crystal  case  method  remark  min. E_seg, E(most stable segregation site) − E(most stable site in bulk Mo) [eV]
C at the Σ11 (113)[1-10] symmetric tilt grain boundary in bcc Mo  1.01 solute atoms per nm²  RPBE  the same calculation in r2SCAN missed its lab check  -2.78